Computed values

Mg7In (C2/m) by HISS → density of states within about 0.4 eV of the Fermi level 0.346 states/eV per atom